Simulation summary

[harmonic transition-state theory on rev-vdW-DF2] surface step Rh(acac)(CO)2* → Rh(CO)2* + acac* on the rhodium (211) surface predosed with 11.2 H per nm², 1.78 nm² cell, acac: acetylacetonate (remark: this method missed its lab check on clean surfaces' barriers; may be too fast, as any rise to the separated fragments isn't counted): log₁₀ of the forward rate constant kf (s⁻¹) at 200 °C = 9.0, log₁₀ of the forward rate constant kf (s⁻¹) at 300 °C = 9.6, log₁₀ of the forward rate constant kf (s⁻¹) at 400 °C = 10.1, log10 of the unblocked reaction probability per gas-surface encounter at 300 °C (no blocking by the layer) = 0.0
[harmonic transition-state theory on RPBE//rev-vdW-DF2] reaction Ru(Me-amd)2(CO)2* → Ru(Me-amd)(CO)2* + Me-amd* on Ru(10-15) precovered with 10.6 B per nm², 1.69 nm² cell, Me-amd: N,N'-dimethylacetamidinate (remark: the surface itself rearranges; a bond is so stretched that an adsorbate may be little more than its pieces; the search may have missed a lower arrangement of the layer; only an estimate, as no saddle converged; may be too fast, as any rise to the separated fragments isn't counted): log₁₀ of the forward rate constant kf (s⁻¹) at 200 °C = 11.5, log₁₀ of the forward rate constant kf (s⁻¹) at 300 °C = 11.6, log₁₀ of the forward rate constant kf (s⁻¹) at 400 °C = 11.7
[harmonic transition-state theory on rev-vdW-DF2] elementary step CH3OH* → CH3O* + H* on CH2CHCH2-covered Ir(211) with 1.8 preadsorbed CH2CHCH2 per nm², 1.09 nm² cell (remark: this method missed its lab check on clean surfaces' barriers): log₁₀ of the forward rate constant kf (s⁻¹) at 200 °C = 9.8, log₁₀ of the forward rate constant kf (s⁻¹) at 300 °C = 10.3, log₁₀ of the forward rate constant kf (s⁻¹) at 400 °C = 10.7, log10 of the backward rate constant in site⁻¹ s⁻¹ at 300 °C and unit coverages = 3.0